| crystal | space group | case | method | remark | result |
|---|---|---|---|---|---|
| Y3NiIn5 | No. 189 | - | MACE-MPA-0 (machine-learned potential) | - | shear modulus (Hill average) 33.39 GPa; Young's modulus (Hill average) 85.04 GPa; elastic constant C11 101.0 GPa; elastic constant C12 37.53 GPa; elastic constant C13 52.02 GPa; elastic constant C33 78.74 GPa |
| Li2SnBr6 | P-31m | - | rev-vdW-DF2 | - | shear modulus (Hill average) 7.98 GPa; Young's modulus (Hill average) 20.29 GPa; elastic constant C11 39.83 GPa; elastic constant C12 11.17 GPa; elastic constant C13 4.30 GPa |
| Ba4BiO6 | R-3c | - | MACE-MPA-0 (machine-learned potential) | - | shear modulus (Hill average) 29.35 GPa; Young's modulus (Hill average) 76.79 GPa; elastic constant C11 93.77 GPa; elastic constant C12 48.82 GPa; elastic constant C13 43.06 GPa; elastic constant C33 154.1 GPa |
| Li2SnGeO4 | Cm | - | SevenNet-0 (machine-learned potential) | - | shear modulus (Hill average) 28.24 GPa; Young's modulus (Hill average) 71.00 GPa; Poisson's ratio (Hill average) 0.257; longitudinal speed of sound in a polycrystal 4.435 km/s; transverse speed of sound in a polycrystal 2.535 km/s; elastic Debye temperature 359.3 K |
| TiIn7 | No. 225 | - | DFT-HSE06 | doubtful | shear modulus (Hill average) 5.23 GPa; Young's modulus (Hill average) 15.23 GPa; elastic constant C44 2.27 GPa; Poisson's ratio (Hill average) 0.455; longitudinal speed of sound in a polycrystal 2.915 km/s; transverse speed of sound in a polycrystal 0.837 km/s |
| PdPtLiZn | No. 139 | - | DFT-PBEsol | - | shear modulus (Hill average) 59.21 GPa; Young's modulus (Hill average) 155.3 GPa; elastic constant C11 229.9 GPa; elastic constant C12 62.62 GPa; elastic constant C13 110.5 GPa; elastic constant C33 209.0 GPa |
| ordered LaAuAl0.5In0.5Ga2 | No. 25 | - | MACE-MPA-0 (machine-learned potential) | - | shear modulus (Hill average) 32.99 GPa; Young's modulus (Hill average) 86.24 GPa; Poisson's ratio (Hill average) 0.307; longitudinal speed of sound in a polycrystal 3.779 km/s; transverse speed of sound in a polycrystal 1.994 km/s; elastic Debye temperature 237.3 K |
| MgAl2S4 | R-3m | - | DFT (LDA) | - | shear modulus (Hill average) 23.72 GPa; Young's modulus (Hill average) 60.80 GPa; elastic constant C11 110.2 GPa; elastic constant C12 43.40 GPa; elastic constant C13 19.80 GPa |
| SnSe2 | No. 166 | - | rev-vdW-DF2 | - | shear modulus (Hill average) 15.25 GPa; Young's modulus (Hill average) 38.71 GPa; elastic constant C11 95.33 GPa; elastic constant C12 24.97 GPa; elastic constant C13 12.87 GPa; elastic constant C33 22.63 GPa |
| Cu2GaTiS4 | No. 82 | - | MACE-MPA-0 (machine-learned potential) | - | shear modulus (Hill average) 22.55 GPa; Young's modulus (Hill average) 61.25 GPa; elastic constant C11 90.54 GPa; elastic constant C12 62.47 GPa; elastic constant C13 62.12 GPa; elastic constant C33 94.10 GPa |
| FrKNaAs | No. 164 | - | DFT-r2SCAN | - | shear modulus (Hill average) 6.47 GPa; Young's modulus (Hill average) 15.46 GPa; elastic constant C11 29.58 GPa; elastic constant C12 8.11 GPa; elastic constant C13 4.70 GPa |
| Cd2Zn5Te7 | R3m | - | bond-order (force field) | - | shear modulus (Hill average) 18.31 GPa; Young's modulus (Hill average) 48.58 GPa; elastic constant C11 67.05 GPa; elastic constant C12 34.46 GPa; elastic constant C13 33.59 GPa; elastic constant C33 85.69 GPa |
| Mg6SSe4Te | P3m1 | - | MACE-MPA-0 (machine-learned potential) | - | shear modulus (Hill average) 16.28 GPa; Young's modulus (Hill average) 43.65 GPa; elastic constant C11 69.41 GPa; elastic constant C12 37.90 GPa; elastic constant C13 32.10 GPa; elastic constant C33 69.33 GPa |
| Hf2V2C3N | R-3m | - | PET-MAD-S 1.6 (machine-learned potential) | - | shear modulus (Hill average) 178.5 GPa; Young's modulus (Hill average) 426.9 GPa; elastic constant C11 463.9 GPa; elastic constant C12 134.3 GPa; elastic constant C13 108.1 GPa; elastic constant C33 478.0 GPa |
| BaCa3Ge4O12 | Pm | - | rigid-ion Morse (force field) | doubtful | shear modulus (Hill average) 111.8 GPa; Young's modulus (Hill average) 284.0 GPa; Poisson's ratio (Hill average) 0.270; longitudinal speed of sound in a polycrystal 7.936 km/s; transverse speed of sound in a polycrystal 4.454 km/s; elastic Debye temperature 665.5 K |
| Cd2PtO4 | No. 65 | on the lattice of Ca2PtO4 | DFT-PBEsol | - | shear modulus (Hill average) 43.37 GPa; Young's modulus (Hill average) 115.0 GPa; Poisson's ratio (Hill average) 0.326; longitudinal speed of sound in a polycrystal 4.569 km/s; transverse speed of sound in a polycrystal 2.324 km/s |